Calculations on the substitutional Ru-S pair (both on Mo sites) in molybdenum (Im-3m) (cell with 108 lattice sites, actual separation 2.44 Å, nominal site separation 2.73 Å, 3 mutual host neighbours) with RPBE on rescaled r2SCAN geometries (remark: the same calculation in r2SCAN missed its lab check on indium's pairs in Cu and Ag) yield a binding energy (positive if they attract) of 0.318 eV. Calculations on the substitutional Ru-Ti pair (both on Cu sites) in copper (Fm-3m) (cell with 108 lattice sites, actual separation 3.61 Å, nominal site separation 3.57 Å, 4 mutual host neighbours) with r²SCAN (remark: this method missed its lab check on indium's pairs in Cu and Ag; the interaction reaches far, so further shells and periodic images may matter) yield a binding energy (positive if they attract) of 0.098 eV. Calculations on the chlorine-fluorine complex with each atom occupying its own ruthenium vacancy in an off-centre position in ruthenium metal (P6_3/mmc) (96-site cell, pair separation 2.56 Å (lattice sites 2.65 Å apart), no host neighbours in common, CN(Cl–Ru) = 4, CN(F–Ru) = 3) with r²SCAN (remark: this method missed its lab check on indium's pairs in Cu and Ag; may include binding to the vacancies beside the guests) yield a binding energy (positive if they attract) of 1.488 eV.